Computed values

At the r2SCAN+rVV10 level, Fe₂BrF₅ in Cmmm shows a largest atomic moment of 3.99 μB, a magnetisation of 0.00 T and a lead of parallel spins over the best other order of -143 meV per magnetic atom.